DFT results

gallium monophosphide (F-43m), substitutional As on the P sublattice at an anti-phase boundary on (110), after a lateral shift from the ideal structure, charge state 0 by r2SCAN (VASP) -> relaxation volume at a bulk-like site far from the fault plane 4.4 Å3
hcp cobalt metal (P63/mmc), F interstitial (F_{i}), at the global minimum of its migration energy profile by PBEsol (remark: a rival form or path lies close; the same calculation in RPBE missed its lab check) -> relaxation volume 14.3 Å3
beta-carborundum, Co interstitial (Co_{i}), at the global minimum of its migration energy profile by r2SCAN (remark: not checked against measurements) -> defect relaxation volume for q = 0 8.6 Å3
monoclinic gallium sesquioxide, Li–Li complex (Li_{Ga}–Li_{i}), lowest formation energy configuration for each q by HSE06 (remark: not checked against measurements) -> Ω_rel for q = -1 with EF at the valence-band maximum 6.9 Å3, V_rel (q = -1, EF = CBM) -0.5 Å3, slope of defect formation energy vs. (001) biaxial tensile strain, charge state -1, Fermi level at VBM -163 meV/%, rate of change of formation energy with axial tensile strain, stress applied along [100] only, charge -1, electron chemical potential at the valence band maximum -95 meV/%
titanium disilicide (Cmcm), F_{i} diffusion, F adjacent to 2 Si and 1 Ti at the highest saddle for diffusion parallel to the (010) plane by r2SCAN (remark: rough, from a coarse k-mesh) -> relaxation volume 15.9 Å3
elemental silicon, Ga–Ga complex (Ga_{Si}–Ga_{Si}), lowest formation energy configuration for each q by r2SCAN -> Ω_rel for q = -1 with EF at the valence-band maximum 6.2 Å3, V_rel (q = -1, EF = CBM) 9.0 Å3, slope of defect formation energy vs. (001) biaxial tensile strain, charge state -1, Fermi level at VBM -47 meV/%, minimum ∂E_form/∂ε over orientations, uniaxial tension along [110] with lateral relaxation, charge state -1, Fermi level at Ev -47 meV/%, strain coefficient of the formation energy (tension positive) for uniaxial loading along [110] with free lateral relaxation, most positive over orientations, charge -1, Fermi level at EV 3 meV/%
ZrSiO4 (I41/amd), vacancy of Zr next to interstitial H, in its lowest form at each charge by DD-r2SCAN (remark: not checked against measurements) -> Ω_rel for q = -1 with EF at the valence-band maximum 3.9 Å3, V_rel (q = -1, EF = CBM) -0.4 Å3, slope of defect formation energy vs. (001) biaxial tensile strain, charge state -1, Fermi level at VBM -3 meV/%, minimum ∂E_form/∂ε over orientations, uniaxial tension along [100] with lateral relaxation, charge state -1, Fermi level at Ev -62 meV/%, strain coefficient of the formation energy (tension positive) for uniaxial loading along [100] with free lateral relaxation, most positive over orientations, charge -1, Fermi level at EV 60 meV/%
gallium monoarsenide, B–H complex (B_{Ga}–H_{i}), lowest formation energy configuration for each q by DD-r2SCAN -> Ω_rel for q = -1 with EF at the valence-band maximum -12.1 Å3, V_rel (q = -1, EF = CBM) -30.2 Å3, slope of defect formation energy vs. (001) biaxial tensile strain, charge state -1, Fermi level at VBM 65 meV/%, minimum ∂E_form/∂ε over orientations, uniaxial tension along [110] with lateral relaxation, charge state -1, Fermi level at Ev -1 meV/%, strain coefficient of the formation energy (tension positive) for uniaxial loading along [110] with free lateral relaxation, most positive over orientations, charge -1, Fermi level at EV 65 meV/%
cubic Y2O3 (Ia-3), interstitial O, in its lowest form at each charge by r2SCAN (remark: not checked against measurements) -> defect relaxation volume for q = 0 7.4 Å3, (dE_f/dε_∥)_min over orientations, (001) biaxial strain, tension positive, q = 0 -92 meV/%, upper bound over defect orientations of the formation energy change per unit tensile biaxial strain in the (001) plane, defect charge 0 -43 meV/%, dE_f/dε for uniaxial stress ∥ [110] (ε > 0 in tension, q = 0, min. over orientations) -73 meV/%, rate of change of the formation energy with uniaxial-stress tensile strain along [110], q = 0, highest value over orientations 8 meV/%
copper, Ga–vacancy pair (Ga_{Cu}–v_{Cu}), at the global minimum of its migration energy profile by RPBE (remark: a rival form or path lies close; the same calculation in PBEsol missed its lab check) -> relaxation volume -1.3 Å3
elemental rhodium, Co–vacancy pair (Co_{Rh}–v_{Rh}), at the global minimum of its migration energy profile by r2SCAN (remark: the same calculation in PBEsol missed its lab check) -> relaxation volume -6.4 Å3
zinc-blende SiGe (F-43m), Ag interstitial (Ag_{i}), ordered alloy, lowest-energy configuration along the migration path by HSE06 (remark: not checked against measurements) -> Ω_rel for q = +1 with EF at the valence-band maximum 16.5 Å3, V_rel (q = +1, EF = CBM) 13.7 Å3